First-principles data

Calculations on ZnInAsSe (Pmn21) with HSE yield a formation enthalpy of -0.58 eV atom⁻¹.
With r²SCAN, we obtain for Zn5Ni6Y3(001) (Immm, no. 71) (without spin polarization) a γ_surf of 1.25 J/m².
Calculations on ZnY3S2 (Cmcm, no. 63) (spin-orbit: if heavy) with anisotropic Eliashberg theory in r²SCAN yield an anisotropic Migdal–Eliashberg critical temperature T_c (r²SCAN, SOC-corrected where applicable) of 1.7 K.
Calculations on Co2WB4 (Immm, no. 71) with r²SCAN yield a volume of 8.1 Å^3/atom.
Calculations on Co21Nb2B6 (Fm-3m, no. 225) with r²SCAN yield a formation enthalpy of -0.19 eV atom⁻¹.
Calculations on AuPdTe4 (P2/m, no. 10) with r²SCAN yield a volume of 26.9 Å^3/atom.
With r²SCAN+U, we obtain for NiAgF5 (C2/c, no. 15) a highest magnetic moment on any atom of 1.68 μB, a magnetisation μ_0M of 0.00 T and an energy gain of the FM state over the most stable alternative spin configuration of -9 meV per magnetic atom.
With ensemble Monte Carlo (on r²SCAN's valleys corrected by HSE06), we obtain for Be4KP3 (P4/mmm, no. 123) an electron drift velocity under an applied field of 100 kV/cm of 1.11 10⁷ cm/s.